Calculated properties

Calculations on CH* on Co/Si-terminated CoSi(100) (1.17 nm² surface supercell) with rev-vdW-DF2 (remark: lies above a mixture of thinner and denser layers in rev-vdW-DF2) yield a work function Φ at 8.5 nm⁻² of 3.95 eV and an average net Bader charge on each adsorbate at 8.5 nm^-2 of -1.43 e.
Calculations on the Σ13 (320)[001] symmetric tilt grain boundary in diamond-cubic Si with r2SCAN (remark: not checked against measurements) yield a separation work with plain, relaxed crystal surfaces as the final state of 2.66 J/m² and an ideal brittle fracture energy of the perfect lattice on the GB planes of 3.31 J/m².
Calculations on the reaction MoOCl4 → MoCl4* + O* at a full inhibitor layer of acetylacetone (enol) (bound by Hacac → C5H7O2* + ½ H2; 3.3 per nm²) on clean Mo(110) surface (1.54 nm² surface unit cell) with r²SCAN+rVV10 (remark: not checked against measurements; from a constrained structure, not a true saddle; the inhibitors move aside, over an unknown barrier) yield a transition-state energy referenced to the reactants at infinite separation of -1.45 eV and an inhibitor-induced shift in transition-state energy (inhibited minus uninhibited surface, each at its best site) of 4.83 eV.
With PBEsol on rescaled r²SCAN geometries, we obtain for a free-standing 0.8 nm diameter [110] nanowire of IrAl (Pm-3m) (16 atoms per repeat, as Al8Ir8) a DOS at E<sub>F</sub> of 0.317 states/(eV atom).